We ran r2SCAN+rVV10 with HSE06 band edges on the RuAl(110)–Zr-terminated SrZrO3(101) interface and found that its electron barrier is 2.30 eV.